Zr6RuO (P-1), (110) surface by DFT (r2SCAN) → surface energy 1.80 J/m²
BaLaCuS3 (Pnma, no. 62), (201) face by r2SCAN+rVV10 → surface energy 0.78 J/m²
Hf3Ni3Sb4 (I-43d, no. 220), (310) face, spin-restricted by r2SCAN+rVV10 (remark: may be polar) → surface energy 1.70 J/m²
Co3ZnN (Pm-3m), (310) surface by DFT (r2SCAN) → surface energy 1.91 J/m²
LiIrIn2 (Fm-3m, no. 225), (331) face by DFT (r2SCAN) → surface energy 0.98 J/m²
Mg2HgS3 (Cmc21, no. 36), (110) face by DFT (r2SCAN) → surface energy 0.43 J/m²
Ni7GeSi16 (Fm-3m), (331) surface, no spin by DFT (r2SCAN) → surface energy 1.00 J/m²
ZrAu2 (I4/mmm, no. 139), (110) face by DFT (r2SCAN) → surface energy 1.18 J/m²
Zr3Mo8SiO32 (C2, no. 5), (111) face by DFT (r2SCAN) → surface energy 0.49 J/m²
Ca4Ti3O10 (Pbca, no. 61), (010) face by DFT (r2SCAN) → surface energy 1.06 J/m²
Sc2Ti2N3 (C2/m, no. 12), (11-2) face by DFT (r2SCAN) → surface energy 1.46 J/m²
Zr2Zn3Al (R-3m), (11-20) surface by DFT (r2SCAN) → surface energy 1.78 J/m²
TaNb6Sb (Pm-3, no. 200), (201) face by DFT (r2SCAN) → surface energy 2.37 J/m²
Sr3HgO (Pm-3m), (211) surface by r2SCAN+rVV10 → surface energy 0.65 J/m²
ordered CaHf0.75Ti0.25O3 (I4mm, no. 107), (001) face by r2SCAN+rVV10 (remark: may be polar) → surface energy 2.45 J/m²
Mg6HfS8 (Fm-3m, no. 225), (110) face by DFT (r2SCAN) → surface energy 0.91 J/m²
lanthanum(III) selenite (Pnma, no. 62), (011) face by DFT (r2SCAN) → surface energy 0.32 J/m²
YMn2Ge2 (I4/mmm, no. 139), (001) face by DFT (r2SCAN) → surface energy 1.22 J/m²
ordered Hf0.75Ti0.25O2 (P-1, no. 2), (1-12) face by DFT (r2SCAN) → surface energy 1.20 J/m²
LiSnTe2 (R-3m, no. 166), (10-14) face by r2SCAN+rVV10 → surface energy 0.37 J/m²
Sm2PbO (P4/nmm), (001) surface by DFT (r2SCAN) → surface energy 0.54 J/m²
PbTi(BO3)2 (R-3, no. 148), (0001) face by DFT (r2SCAN) (remark: may be polar) → surface energy 1.55 J/m²
ordered ZnTe0.2Se0.8 (I-4, no. 82), (312) face by r2SCAN+rVV10 → surface energy 0.52 J/m²
Ge15TcTe8Se8 (P1, no. 1), (11-3) face by DFT (r2SCAN) (remark: may be polar) → surface energy 0.16 J/m²
Ti2FeRu4RhB2 (P2/m, no. 10), (103) face by DFT (r2SCAN) → surface energy 2.71 J/m²
ZrAl2Ge (I4/mmm), (112) surface by DFT (r2SCAN) → surface energy 1.09 J/m²
Cs3AgSn4 (Pmmn, no. 59), (110) face by r2SCAN+rVV10 → surface energy 0.26 J/m²
CsGaP (C2/m, no. 12), (001) face by r2SCAN+rVV10 → surface energy 0.12 J/m²
Zr5CuIn3 (P-62m, no. 189), (0001) face by DFT-PBEsol → surface energy 1.72 J/m²
SrAu2SnS4 (C2221, no. 20), (011) face by DFT (r2SCAN) → surface energy 0.21 J/m²
VMnGa5 (Cmmm, no. 65), (310) face by DFT (r2SCAN) → surface energy 1.12 J/m²
Mo2NiP (P21/m, no. 11), (11-2) face, spin-restricted by DFT (r2SCAN) → surface energy 1.70 J/m²